DFT results

Cu2Sb [C2/m, #12]
functional: r2SCAN+rVV10
reflectivity for light of wavelength 450 nm: 60 %
reflectivity for light of wavelength 550 nm: 64 %
reflectivity for light of wavelength 633 nm: 68 %
reflectivity for light of wavelength 650 nm: 68 %

NH4Zn(NH3)PO4 [P2_1/c, #14]
functional: r2SCAN+rVV10
N 2p electron count per atom (filled states): 4.3
occupied N 2p band centre relative to the VBM: -5.98 eV
H 1s electron count per atom (filled states): 0.5
occupied H 1s band centre relative to the VBM: -6.80 eV